{"formula": "rhombohedral Nb2Ta3Ru3", "sg": "R-3m", "xc": "r2SCAN meta-GGA", "density of states N(E) averaged over approximately E_F ± 0.2 eV [states/eV per atom]": 0.794}
{"formula": "monoclinic MnFe2CoNi2", "sg": "P2/m", "xc": "DFT (PBE)", "density of states N(E) averaged over approximately E_F ± 0.2 eV [states/eV per atom]": 0.702, "DOS spin polarization near E_F [%]": -44.02, "maximum local spin moment [μ_B]": 3.206}
{"formula": "hexagonal CdTe", "sg": "P63/mmc", "case": "at p = 1 GPa", "xc": "DFT (PBEsol)", "density of states N(E) averaged over approximately E_F ± 0.2 eV [states/eV per atom]": 0.216, "mean Fermi speed [10⁵ m/s]": 4.977}
{"formula": "tetragonal TiIrO4", "sg": "I-4m2", "case": "+2% uniaxial deformation along [110]", "xc": "SCAN", "density of states N(E) averaged over approximately E_F ± 0.2 eV [states/eV per atom]": 0.587}
{"formula": "tetragonal KScNb2O6", "sg": "P4/mmm", "case": "at p = 5 GPa", "xc": "DFT (PBE)", "density of states N(E) averaged over approximately E_F ± 0.2 eV [states/eV per atom]": 0.492}
{"formula": "rhombohedral CuCo", "sg": "R-3m", "xc": "DFT (PBEsol)", "density of states N(E) averaged over approximately E_F ± 0.2 eV [states/eV per atom]": 1.006, "mean Fermi speed [10⁵ m/s]": 3.333, "DOS spin polarization near E_F [%]": -65.57, "maximum local spin moment [μ_B]": 1.515}
{"formula": "rhombohedral TiCrCSi", "sg": "R3m", "case": "-4.5% uniaxial deformation along [0001]", "xc": "r2SCAN meta-GGA", "density of states N(E) averaged over approximately E_F ± 0.2 eV [states/eV per atom]": 0.697, "mean Fermi speed [10⁵ m/s]": 2.415, "strain energy E_s [meV/atom]": 15.17, "axial stress under uniaxial loading (tensile positive) [GPa]": -9.166}
{"formula": "ZrMoN2", "sg": "P-6m2", "case": "+1.5% biaxial strain in the (0001) plane, other dimensions held", "xc": "DFT-LDA", "density of states N(E) averaged over approximately E_F ± 0.2 eV [states/eV per atom]": 0.280}